| crystal | case | method | remark | result |
|---|---|---|---|---|
| MFM capacitor at 0 V (ferroelectric: Pca21 Hf0.5Zr0.5O2 (001), both electrodes: Si-terminated CoSi2 (001)) | 8 cation planes thick, ordered alloy, fluorite-type CoSi2 strained to fit the film, abrupt single-domain model, polarization counted from cubic fluorite, with 1/2 H added for each outermost cation at its top interface | TASK on r²SCAN+rVV10 geometries | not checked against measurements; the electrode is strained by up to 5.1% | average electron barrier of the two contacts, poled up minus poled down -0.31 eV |
| HfF4 + GeH4 → HfHF3 + GeH3F (gas-phase ligand exchange) | - | collision-limit rate theory on ωB97M-V//ωB97X-D3(BJ) | not checked against measurements; no saddle was found, and the real rate may be far lower | log10 of an upper limit on the reaction probability per collision at 100 °C in the high-pressure limit -20.8; log10 of an upper limit on the reaction probability per collision at 200 °C in the high-pressure limit -16.1; log10 of an upper limit on the reaction probability per collision at 300 °C in the high-pressure limit -13.1; log10 of an upper limit on the reaction probability per collision at 400 °C in the high-pressure limit -11.0 |